Formula	Case	Method	Remark	Result
Al(CH3CH(CH2)CH3)2(EtCp) adsorbed on Al-terminated Ni2Al3(10-11)	-	rev-vdW-DF2	an adsorbate's ring lies on the surface, and has nearly left its metal	shortest adsorbate-surface Al-Al bond length 2.69 Å; shortest C–Al bond length between adsorbate and surface 2.07 Å; maximum Al–C bond distance in the adsorbate 2.35 Å; length of the longest C-C bond within the adsorbed species 1.57 Å
GaP	Mg dopant on a Ga site paired with a Ga vacancy (Mg_Ga–V_Ga), lowest-energy configuration for each charge state	HSE06	not checked against measurements	relaxation volume ΔV_rel of the -2 charge state, Fermi energy at the valence band edge -14.0 Å³; defect relaxation volume in charge state -2 at E_F = E_CBM -7.6 Å³; lowest (most negative or least positive) strain derivative of the formation energy among defect orientations, (001) biaxial tension, charge state -2, Fermi level at the valence band maximum 22 meV/%; maximum dE_f/dε over defect orientations for biaxial tensile strain in the (001) plane, q = -2, E_F at the VBM 220 meV/%; strain derivative of the defect formation energy for uniaxial stress along [110] (tensile strain positive), charge state -2, E_F at the VBM, minimum over defect orientations -12 meV/%; max. dE_f/dε over orientations (uniaxial stress ∥ [110], tensile ε > 0, q = -2, E_F = E_VBM) 227 meV/%
Si dangling bond back-bonded to three O atoms near the interface of SiO2 on Si0.75Ge0.25(001) strained to Si	3.6 Å into the amorphous SiO2 from interface 2, total charge 0, reaction: Si-H + H2S → Si-SH + H2	r²SCAN+rVV10 + transition-state theory with a kT/h prefactor	one path at one site in one model; the products have a lower arrangement; not checked against measurements	base-10 logarithm of the reverse rate constant (s⁻¹) including zero-point energy at 125 °C -11.7; base-10 logarithm of the reverse rate constant (s⁻¹) including zero-point energy at 400 °C -1.4
OH-terminated α-cristobalite SiO2(101) with 4.9 single Si-OH groups per nm²	band of the antisymmetric C-H stretch of CH3 bonded to Si (6 modes per cell) at the reacting site before the step O-SiMe3* + GaMe3 → O-GaMe2* + SiMe4 (earlier: SiMe3(NMe2) binds at O-H and loses NMe2 as HNMe2), in-plane cell area of 1.6 nm²	r²SCAN+rVV10	not checked against measurements	infrared intensity per cell for polarization perpendicular to the surface 16 km/mol
decomposition of surface-bound SiH2Cl2 to surface-bound SiH2Cl and Cl on Si-terminated NiSi2(111) bearing an Cl precoverage of 8.7 per nm²	in-plane cell area 1.15 nm²	harmonic transition-state theory on r²SCAN+rVV10//rev-vdW-DF2	the same calculation in rev-vdW-DF2 missed its lab check on clean surfaces' barriers; the barrier may be too high, as the path starts above the reactants' lowest state; the surface itself rearranges; the layer rearranges into a higher form than its reference, and a lower one may exist	log10 of the reactive sticking coefficient at 300 °C, neglecting site blocking by the layer -31.8
cleavage of the Si–H bond in the Si(SiH3)3–H cluster model of silicon by F⁻ in aqueous solution	2 added explicit waters, c(etchant) = 1 mol/L, along the associative path	PBE0-D3(BJ)/SMD//B3LYP-D4	this method missed its lab check; the change with temperature is unreliable	decadic logarithm of the Eyring–Polanyi rate per bond in s⁻¹ at 80 °C with etchant at 1 mol dm⁻³ -3.7
a-InGaZnO (In:Ga:Zn = 2:3:1)	Ga atom (bonded to 4 O; 3.89 Å from the defect) at an O vacancy holding one H (charge +1; as H on metal; the missing O was bonded to 2 In, 1 Ga and 1 Zn; nearest metals Ga at 2.1 Å, In at 2.2 Å, Zn at 2.3 Å, In at 2.9 Å and Ga at 3.5 Å)	LAK on r²SCAN geometries	such values missed their lab check; a learned potential made the glass	C_Q(⁷¹Ga) 10.6 MHz
amorphous indium zinc oxide with an atomic In:Zn ratio of 2:1	O atom (bonded to 2 In and 2 Zn; 3.17 Å from the defect) at an O vacancy holding two H (charge 0; as two H on metals; the missing O was bonded to 4 In; nearest metals In at 1.7 Å, In at 2.4 Å, In at 2.4 Å, In at 2.8 Å and Zn at 3.7 Å)	r²SCAN	such values missed their lab check; a learned potential made the glass; includes a lasting rearrangement of the glass	¹⁷O C_Q 1.90 MHz; η_Q 0.54
a-InGaZnO4 (cooling rate 3 K/ps)	Zn atom (bonded to 4 O; 3.89 Å from the defect) at interstitial H (charge +1; as a hydroxyl; nearest metals Ga at 2.5 Å, In at 2.7 Å, Ga at 2.9 Å, In at 3.1 Å and Zn at 3.1 Å)	r²SCAN	not checked against measurements; a learned potential made the glass; without the cell's charged background, about 0.2 eV higher per unit of positive charge; with the core hole its sign may differ	initial-state Zn 1s core-level binding energy shift relative to the Zn average in the defect-free film -0.24 eV; Zn 1s BE shift (initial state only, same atom, defective minus pristine) -0.06 eV
CHCOH* on Ir(100)	-	rev-vdW-DF2	-	shortest C–Ir bond length between adsorbate and surface 2.10 Å; intramolecular C–H bond length of the adsorbed species 1.10 Å; d_C–C of the adsorbed species 1.45 Å; intramolecular C–O bond length of the adsorbed species 1.35 Å; intramolecular O–H bond length of the adsorbed species 0.98 Å
the gas-phase protolysis Ta(N(CH3)2)5 + H2O2 → Ta(N(CH3)2)4(OOH) + HN(CH3)2	-	PW6B95-D3(BJ)//ωB97X-D3(BJ)	the same calculation in ωB97M-V missed its lab check on transition metals' reaction enthalpies	enthalpy of reaction at 298 K -69.4 kJ/mol
amorphous indium zinc oxide with an atomic In:Zn ratio of 1:1	In atom (neighbours O at 2.11, 2.15, 2.26 and 2.28 Å; H at 1.76 Å; nearest metal Zn at 3.00 Å; 1.76 Å from the defect) at an O vacancy with one H 4.2 Å away (charge +1; as H on metal; the missing O was bonded to 3 In and 1 Zn; the metals nearest to the vacant site are In at 2.0 Å, In at 2.3 Å, In at 2.5 Å, Zn at 2.6 Å and Zn at 2.6 Å)	HSE06 ΔSCF on r²SCAN geometries	not checked against measurements; a learned potential made the glass; without the cell's charged background, about 0.2 eV higher per unit of positive charge	ΔBE(In 3d) relative to the In mean in the defect-free film -0.01 eV
inward diffusion of H at the Al-terminated θ-CuAl2(001) surface	1.4 H atoms/nm², from its most stable site on the surface to that up to 2.15 Å deep	r²SCAN+rVV10 on rescaled rev-vdW-DF2 geometries	not checked against measurements	E_a (overall, without ZPE) 0.93 eV
Sn/wurtzite ZnO(10-10) (single adatom, bare surface)	-	r²SCAN+rVV10	the adatom is metastable, as it's lower once it enters or rearranges the surface	distance to the closest O atom at the energetically most favorable site 2.13 Å; h_ad at the global-minimum site (zero at the clean surface's outermost atom) 1.66 Å; q_Bader at the most stable adsorption site 0.84 e; Hirshfeld spin moment (absolute value) of the adsorbed atom at its global-minimum adsorption site 0.00 μ_B
SiMe3Cl adsorbed on Ge(111), with one Cl on each top Ge atom	adsorbed as the whole molecule, 0.80 per square nanometre	r²SCAN+rVV10	not checked against measurements	E_slab+ads − E_slab − E_ads,free -0.30 eV
surface reaction SiH2I2* → SiHI2* + H* on silicon-terminated Mo3Si(110) precovered with 3.7 PF3/nm²	in-plane cell area 1.35 nm²	harmonic transition-state theory on optB88-vdW//rev-vdW-DF2	the same calculation in rev-vdW-DF2 missed its lab check on clean surfaces' barriers; the layer rearranges into a higher form than its reference, and a lower one may exist; the saddle is mainly another motion than the bond's breaking	decadic logarithm of the forward rate coefficient in s⁻¹ at 200 °C 12.2; decadic logarithm of the forward rate coefficient in s⁻¹ at 300 °C 12.2; decadic logarithm of the forward rate coefficient in s⁻¹ at 400 °C 12.2; log10 of the reactive sticking coefficient at 300 °C, neglecting site blocking by the layer 0.0